Calculated properties

r2SCAN meta-GGA gives the Hf5Si3/Si(100) interface an interface energy E_int of 0.959 J/m2. r2SCAN+rVV10 gives Fd-3m TiW(100) [bcc (100)] on I222 Ag2BaSnS4(001) a smallest cross-interface atomic separation of 2.37 Å and an interface dipole Δ of -0.999 eV. r2SCAN+rVV10 with HSE06 band edges predicts that RbSmO2(0001) on top of CaSc2O4(100) (remark: 4f levels left out) has a hole barrier from RbSmO2 into CaSc2O4 of 0.390 eV and an electron barrier from CaSc2O4 into RbSmO2 of 0.0788 eV. r2SCAN+rVV10 with HSE06 band edges predicts that Si2N2O(110) on top of Si(110), lattice match 2 has a hole barrier from Si2N2O into Si of -2.59 eV and an electron barrier from Si into Si2N2O of 2.95 eV. r2SCAN+rVV10 gives a film of RuAl(110) on TiO2(101) (I41/amd) (remark: this method failed a lab check: work of separation) a work of separation (WoS) of 1.39 J/m2. r2SCAN meta-GGA gives ZrTaSi (#69) a shear modulus of elasticity of 120 GPa and a Young's modulus of 293 GPa. r2SCAN+rVV10 predicts that a film of Mo(110) on CaGe2O5(010) (remark: this method failed a lab check: work of separation) has a work of separation (WoS) of 2.22 J/m2. r2SCAN meta-GGA predicts that V4N (#152) has a shear modulus of elasticity of 62 GPa and a Young's modulus of 172 GPa.